{"formula": "TbCuIn", "sg": "P-62m", "case": "-1.5% biaxial strain in the (0001) plane", "xc": "GGA-PBEsol", "cell volume per atom [Å³/atom]": 20}